Calculated properties

According to DFT-r2SCAN, orthorhombic BaSrCu₂Ge₄ [Amm2] (m/n superlattice, m = 1, n = 1) has a mean distance from Sr to its 15 nearest neighbours of 3.391 Å.